Calculated properties

We ran GGA-PBEsol on V diffusion along the Σ7 (21-30)[0001] symmetric tilt grain boundary in hcp Ru (remark: the same calculation in r2SCAN missed its lab check) and found that its migration barrier of the pair of substitutional V and a vacancy on Ru sites (along [0001]) is 1.52 eV, its migration barrier of the pair of substitutional V and a vacancy on Ru sites (along [4-510]) is 2.48 eV and its migration barrier of the V interstitial or interstitialcy (along [0001]) is 1.03 eV.